First-principles data

Formula; Space group; Method; Remark; Volume [A^3/atom]
LiFeHfSnO6; R3; PET-OMat-S (machine-learned potential); not the ground state; 11.6
Ga2B2N3As; Imm2; r2SCAN+rVV10; -; 12.0